First-principles data

| formula | case | theory | remark | log10 of the equilibrium fractional coverage of the molecular (non-dissociated) precursor state at 250 °C, ignoring its reactions |
|---|---|---|---|---|
| clean (100)-oriented TiN surface | tricarbonyl(trimethylenemethane)ruthenium adsorbed on a full inhibitor layer of 1,2-ethanedithiol (bound by ethanedithiol → C2H5S2* + ½ H2; 3.4 per nm²), less one molecule per cell,, 1.78 nm² surface unit cell, gas-phase pressure of 10 Pa | transition-state theory on rev-vdW-DF2//r2SCAN+rVV10 | not checked against measurements; the reference layer relaxed to a lower form; with estimated vibrations | -8.1 |
| Si(100)-(2×1) surface with one NH₂ and one H per dimer and all NH₂ groups aligned on one side of the row | bis(ethylcyclopentadienyl)ruthenium adsorbed on a full inhibitor layer of butanethiol (bound by BuSH + NH2* → C4H9S* + NH3; 3.4 per nm²), 1.18 nm² surface unit cell, gas-phase pressure of 10 Pa | transition-state theory on r2SCAN+rVV10 | not checked against measurements; with estimated vibrations | -8.6 |
| model ruthenium native oxide, disordered RuO₂ on Ru(0001), OH density 3.8 per nm² | trimethylaluminium adsorbed, 1.57 nm² surface unit cell, gas-phase pressure of 10 Pa | transition-state theory on optB88-vdW//r2SCAN+rVV10 | not checked against measurements; a lower, reacted state exists; includes a change of the surface's moments; includes a rearrangement of the surface; its electronic state is in doubt; one patch of a glass that a learned potential made | 0.0 |
| pristine Ru(0001) | bis(ethylcyclopentadienyl)ruthenium adsorbed on a full inhibitor layer of chlorotrimethylsilane (bound by SiMe3Cl → SiC3H8Cl* + ½ H2; 2.5 per nm²), less one molecule per cell,, 1.57 nm² surface unit cell, gas-phase pressure of 10 Pa | transition-state theory on r2SCAN+rVV10 | not checked against measurements; a better pose may have been missed; the inhibitors move aside, over an unknown barrier; with estimated vibrations | -7.2 |